DFT results

HSE06 on r2SCAN geometries predicts that a Ga atom (bonded to 4 O; to 5 O without the defect; 2.55 Å from the defect) at an O vacancy (charge +2; the missing O was bonded to 2 Ga and 1 Zn; nearest metals Zn at 1.7 Å, Ga at 2.2 Å, Ga at 2.6 Å, Ga at 3.1 Å and Zn at 3.1 Å) in Ga-Zn-O in the amorphous phase (Ga:Zn at. ratio 2:1) (remark: such values missed their lab check; a learned potential made the glass; includes a lasting rearrangement of the glass) has a ⁷¹Ga NMR quadrupolar coupling parameter C_Q of 22.2 MHz.
LAK on r2SCAN geometries predicts that a Ga atom (neighbours O at 1.84, 1.85, 1.90, 1.94 and 2.03 Å; nearest metal Zn at 2.98 Å; 2.53 Å from the defect) at interstitial H (charge +1; as a hydroxyl; nearest metals Zn at 2.4 Å, Ga at 2.5 Å, Ga at 2.5 Å, In at 2.7 Å and In at 2.8 Å) in non-crystalline In–Ga–Zn oxide with [In]:[Ga]:[Zn] = 1:4:1 (remark: such values missed their lab check; a learned potential made the glass) has a ⁷¹Ga NMR quadrupolar coupling parameter C_Q of 16.9 MHz and a quadrupolar asymmetry of 0.20.
LAK on r2SCAN geometries gives a Ga atom (bonded to 4 O; 2.81 Å from the defect) at an O vacancy (charge 0; the missing O was bonded to 2 Ga and 1 Zn; nearest metals Ga at 1.4 Å, Ga at 1.6 Å, Zn at 2.3 Å, Ga at 2.8 Å and Ga at 3.2 Å) in Ga-Zn-O in the amorphous phase (Ga:Zn at. ratio 5:1) (remark: such values missed their lab check; a learned potential made the glass) a ⁷¹Ga NMR quadrupolar coupling parameter C_Q of 24.1 MHz.
HSE06 on r2SCAN geometries predicts that a Ga atom (bonded to 4 O at 1.83 to 1.92 Å) (the lower in coupling of 2 such) in Ga-Zn-O in the amorphous phase (Ga:Zn at. ratio 1:1) (quenched sample no. 5, free of defects) (remark: such values missed their lab check; a learned potential made the glass) has a ⁷¹Ga NMR quadrupolar coupling parameter C_Q of 13.3 MHz.
r²SCAN predicts that a Ga atom (bonded to 4 O at 1.85 to 1.90 Å) in Ga2O3 (amorphous) (quenched sample no. 5, free of defects) (remark: such values missed their lab check; a learned potential made the glass) has a ⁷¹Ga NMR quadrupolar coupling parameter C_Q of -13.4 MHz and a quadrupolar asymmetry of 0.35.
r²SCAN gives a Ga atom (bonded to 5 O; to 4 O without the defect; 3.58 Å from the defect) at an O vacancy (charge +2; the missing O was bonded to 1 Ga and 2 Zn; nearest metals Zn at 1.7 Å, Ga at 2.6 Å, Zn at 3.1 Å, Zn at 3.2 Å and Ga at 3.3 Å) in amorphous Ga-Zn oxide (Ga:Zn = 1:2) (remark: such values missed their lab check; a learned potential made the glass; the sign means little, as η is near 1) a ⁷¹Ga NMR quadrupolar coupling parameter C_Q of 23.0 MHz and a quadrupolar asymmetry of 0.96.
r²SCAN predicts that a Ga atom (neighbours O at 1.84, 1.88, 1.98 and 2.04 Å; H at 1.77 Å; nearest metal In at 3.30 Å; 1.77 Å from the defect) at an O vacancy holding one H (charge +1; as H on metal; the missing O was bonded to 1 In and 2 Ga; nearest metals Ga at 1.8 Å, Ga at 2.0 Å, In at 2.6 Å, In at 3.3 Å and In at 3.3 Å) in amorphous In-Ga oxide (In:Ga = 2:1) (remark: such values missed their lab check; a learned potential made the glass) has a ⁷¹Ga NMR quadrupolar coupling parameter C_Q of 11.7 MHz and a quadrupolar asymmetry of 0.65.
HSE06 on r2SCAN geometries gives a Ga atom (bonded to 4 O at 1.81 to 1.94 Å) in non-crystalline In–Ga–Zn oxide with [In]:[Ga]:[Zn] = 1:3:6 (quenched sample no. 6, free of defects) (remark: such values missed their lab check; a learned potential made the glass) a ⁷¹Ga NMR quadrupolar coupling parameter C_Q of 19.5 MHz.